{"formula": "tetragonal Rh₂FeAl", "sg": "P4/mmm", "xc": "v2-sregTM", "near-Fermi-level density of states (DOS, window half-width ≈ 0.2 eV) [states/eV per atom]": 0.514, "Fermi-surface average of v_F [10⁵ m/s]": 2.880, "spin polarization ratio near the Fermi energy [%]": -66.01, "maximum site-projected spin moment [Bohr magnetons]": 3.141}
{"formula": "monoclinic MoTeS₄", "sg": "P2/m", "case": "+2% biaxial strain in the (100) plane", "xc": "optB88-vdW", "near-Fermi-level density of states (DOS, window half-width ≈ 0.2 eV) [states/eV per atom]": 0.326, "spin polarization ratio near the Fermi energy [%]": 53.49, "maximum site-projected spin moment [Bohr magnetons]": 1.702}
{"formula": "rhombohedral Ti₂GeO", "sg": "R3m", "xc": "DFT-r2SCAN", "near-Fermi-level density of states (DOS, window half-width ≈ 0.2 eV) [states/eV per atom]": 0.561, "Fermi-surface average of v_F [10⁵ m/s]": 2.845}
{"formula": "cubic CuTeF₆", "sg": "Fm-3m", "xc": "r2SCAN-L", "near-Fermi-level density of states (DOS, window half-width ≈ 0.2 eV) [states/eV per atom]": 0.216}
{"formula": "cubic TaNi₃", "sg": "Pm-3n", "xc": "MS1", "near-Fermi-level density of states (DOS, window half-width ≈ 0.2 eV) [states/eV per atom]": 0.894}
{"formula": "Pb3As4", "sg": "P-43m", "xc": "DFT-r2SCAN", "near-Fermi-level density of states (DOS, window half-width ≈ 0.2 eV) [states/eV per atom]": 0.108}
{"formula": "rhombohedral MoTa₂VC₃", "sg": "R3m", "xc": "BEEF-vdW", "near-Fermi-level density of states (DOS, window half-width ≈ 0.2 eV) [states/eV per atom]": 0.485}
{"formula": "tetragonal YRe₂Ga₂C", "sg": "P4/mmm", "xc": "HISS", "near-Fermi-level density of states (DOS, window half-width ≈ 0.2 eV) [states/eV per atom]": 0.333, "elastic stiffness coefficient c11 [GPa]": 489.6, "elastic stiffness coefficient c12 [GPa]": 98.82, "elastic stiffness coefficient c13 [GPa]": 99.32, "elastic stiffness coefficient c33 [GPa]": 298.4, "elastic stiffness coefficient c44 [GPa]": 85.74}
{"formula": "orthorhombic CoNiAgIr", "sg": "Pmm2", "case": "-0.5% uniaxial strain along [010]", "xc": "DFT (LDA)", "near-Fermi-level density of states (DOS, window half-width ≈ 0.2 eV) [states/eV per atom]": 1.474, "Fermi-surface average of v_F [10⁵ m/s]": 1.926, "spin polarization ratio near the Fermi energy [%]": -38.11, "maximum site-projected spin moment [Bohr magnetons]": 1.558}
{"formula": "orthorhombic Mg₆GaSn", "sg": "Amm2", "xc": "r2SCAN+SOC", "near-Fermi-level density of states (DOS, window half-width ≈ 0.2 eV) [states/eV per atom]": 0.311}
{"formula": "hexagonal LuNiZn₄", "sg": "P-6m2", "xc": "OFR2", "near-Fermi-level density of states (DOS, window half-width ≈ 0.2 eV) [states/eV per atom]": 0.486}
{"formula": "tetragonal CaTiNiAs₂", "sg": "I-4m2", "xc": "DFT (LDA)", "near-Fermi-level density of states (DOS, window half-width ≈ 0.2 eV) [states/eV per atom]": 0.255}
{"formula": "orthorhombic Sc₃Ir₂Ni", "sg": "Cmmm", "xc": "vdW-DF-cx", "near-Fermi-level density of states (DOS, window half-width ≈ 0.2 eV) [states/eV per atom]": 0.480}
{"formula": "hexagonal ZrZnSi", "sg": "P-6m2", "xc": "WC", "near-Fermi-level density of states (DOS, window half-width ≈ 0.2 eV) [states/eV per atom]": 0.151, "Fermi-surface average of v_F [10⁵ m/s]": 4.425}
{"formula": "tetragonal TaNi", "sg": "P4/mmm", "xc": "AM05", "near-Fermi-level density of states (DOS, window half-width ≈ 0.2 eV) [states/eV per atom]": 0.917, "Fermi-surface average of v_F [10⁵ m/s]": 4.722}
{"formula": "YCoF6", "sg": "R-3", "xc": "DFT-PBEsol", "near-Fermi-level density of states (DOS, window half-width ≈ 0.2 eV) [states/eV per atom]": 0.874, "spin polarization ratio near the Fermi energy [%]": -100, "polycrystalline shear modulus in the Voigt-Reuss-Hill approximation [GPa]": 16.11, "Hill-averaged Young's modulus [GPa]": 26.94, "elastic stiffness coefficient c11 [GPa]": 29.42, "elastic stiffness coefficient c12 [GPa]": -21.19}